Simulation summary

formula  symmetry  theory  remark  energy of mixing ΔE_mix (reference states: Cd2ZnSeTe2 and Cd2ZnSeS2, both in space group Cmc21) [meV atom⁻¹]
Cd2ZnSeTeS  Cc  DFT (LDA)  doubtful: it includes the strain energy of another functional's geometry  7.402